First-principles data

shorted MIM capacitor with a wurtzite Al0.67Sc0.33N(0001) dielectric and Mo(110) electrodes, 8 cation planes thick, ordered alloy with zigzag chains of the rarer cation, bcc Mo strained to fit the film, abrupt single-domain model, polarized from bottom to top, with one N vacancy in the layer of cation plane 4 from the bottom, one per 83 Å², neutral cell, planes counted from the interface that the polarization points away from by r2SCAN+rVV10 (remark: not checked against measurements) -> defect-induced band shift in cation layer 1 with respect to the Fermi level -0.06 eV, defect-induced band shift in cation layer 2 with respect to the Fermi level -0.21 eV, defect-induced band shift in cation layer 3 with respect to the Fermi level -0.31 eV, defect-induced band shift in cation layer 4 with respect to the Fermi level -0.54 eV, defect-induced band shift in cation layer 5 with respect to the Fermi level -0.34 eV, defect-induced band shift in cation layer 6 with respect to the Fermi level -0.24 eV
polar orthorhombic Hf0.5Zr0.5O2(111) thin film (space group Pca2_1) with platinum (111) top and bottom electrodes shorted together, 6 cation planes thick, ordered alloy, fcc Pt strained to fit the film, abrupt single-domain model, polarization counted from cubic fluorite, polarized from bottom to top, with one O vacancy just under cation plane 3 from the bottom (by its place in the cubic fluorite), on a site that is fourfold in the bulk, one per 45 Å², neutral cell, planes counted from the interface that the polarization points away from by r2SCAN+rVV10 (remark: not checked against measurements; an electrode reconstructed) -> defect-induced band shift in cation layer 1 with respect to the Fermi level -0.37 eV, defect-induced band shift in cation layer 2 with respect to the Fermi level -0.41 eV, defect-induced band shift in cation layer 3 with respect to the Fermi level -0.36 eV, defect-induced band shift in cation layer 4 with respect to the Fermi level -0.30 eV, defect-induced band shift in cation layer 5 with respect to the Fermi level -0.07 eV, defect-induced band shift in cation layer 6 with respect to the Fermi level -0.03 eV
shorted metal-insulator-metal capacitor with IrAl(110) electrodes and a wurtzite AlN(0001) dielectric, 8 cation planes thick, CsCl-type IrAl strained to fit the film, abrupt single-domain model, polarized from bottom to top, with one N vacancy in the outermost layer at the top interface, one per 83 Å², neutral cell, planes counted from the interface that the polarization points away from by r2SCAN+rVV10 (remark: not checked against measurements; the electrode is strained by up to 5.8%) -> defect-induced band shift in cation layer 1 with respect to the Fermi level -0.02 eV, defect-induced band shift in cation layer 2 with respect to the Fermi level -0.04 eV, defect-induced band shift in cation layer 3 with respect to the Fermi level -0.06 eV, defect-induced band shift in cation layer 4 with respect to the Fermi level -0.09 eV, defect-induced band shift in cation layer 5 with respect to the Fermi level -0.11 eV, defect-induced band shift in cation layer 6 with respect to the Fermi level -0.14 eV